DFT results

compound, case, theory, remark, quadrupole coupling C_Q of ¹¹⁵In [MHz], field-gradient asymmetry η
low-density amorphous structure of InGaZnO4 at 5.24 grams per cubic centimetre, "In atom (bonded to 5 O at 2.04 to 2.42 Å), non-defective cell, melt-quench realization 1", DFT (r2SCAN), "such values missed their lab check, which had only other elements; a learned potential made the glass", 213, 0.20